Computed values

Y2CoRh2Ge in C2/m by LDA (remark: doubtful: it includes the strain energy of another functional's geometry) => alloy formation enthalpy from the R-3m parent compounds Y2Rh3Ge and Y2Co3Ge -0.351 meV per atom